compound	symmetry	case	theory	remark	result
Ca3N2	#12	-	r2SCAN	-	bulk over shear modulus 2.15; longitudinal sound speed 6.50 km/s; transverse sound speed 3.49 km/s; mean sound speed 3.89 km/s; Debye temperature 450 K; minimum lattice thermal conductivity 1.1 W/(m K)
AlKCs2Cl6	#225	-	r²SCAN+rVV10	-	highest NQR line (Cl) 9.90 MHz
Rb3NaCu2Cl8	C2/m	-	r²SCAN+rVV10	-	volume 27.9 Å³/atom
C4H4N2S2	P21/c	-	r²SCAN+rVV10	-	gap slope with pressure -135 meV/GPa; calculated gap slope with log volume 1.73 eV; calculated least direct gap slope with log volume 1.38 eV; hydrostatic bulk modulus 12.9 GPa
ZnRuCoTi	#99	-	r2SCAN	metallic, and in good metals electrons carry most of the heat	bulk over shear modulus 1.98; longitudinal sound speed 5.92 km/s; transverse sound speed 3.25 km/s; mean sound speed 3.62 km/s; Debye temperature 456 K; minimum lattice thermal conductivity 1.2 W/(m K)
PuMn2Se4	#63	-	r2SCAN	-	net magnetic moment 2.00 μB/atom
WCaSrBaO6	#8	-	r2SCAN	-	field gradient Vzz (Ba) -6.49 ×10²¹ V/m²; field gradient's asymmetry (Ba) 0.67; quadrupole coupling size (Ba) 37.0 MHz; highest NQR line (Ba) 19.9 MHz; field gradient Vzz (Sr) -3.12 ×10²¹ V/m²; field gradient's asymmetry (Sr) 0.35
LaIrGeO	P4/nmm	-	r2SCAN	-	formation energy -2.00 eV/atom
CuPbTlBr4	#11	-	r²SCAN+rVV10	-	field gradient Vzz (Tl) -8.04 ×10²¹ V/m²; field gradient's asymmetry (Tl) 0.56; field gradient Vzz (Pb) 15.2 ×10²¹ V/m²; field gradient's asymmetry (Pb) 0.66; field gradient Vzz (Cu) 1.15 ×10²¹ V/m²; field gradient's asymmetry (Cu) 0.67
Ni9ZrY2	#166	-	r2SCAN	-	volume 13.7 Å³/atom
SnLa3S6	#36	119Sn nuclear gamma resonance (NGR) spectrum	r²SCAN+rVV10	-	isomer shift against CaSnO3 or SnO2 (Sn) 2.32 mm/s; quadrupole splitting (Sn) -0.39 mm/s; field gradient Vzz (Sn) 4.09 ×10²¹ V/m²; field gradient's asymmetry (Sn) 0.94
Al9Pt2La	#141	-	r2SCAN	metallic, and in good metals electrons carry most of the heat	bulk over shear modulus 2.00; longitudinal sound speed 5.46 km/s; transverse sound speed 2.99 km/s; mean sound speed 3.33 km/s; Debye temperature 385 K; minimum lattice thermal conductivity 0.96 W/(m K)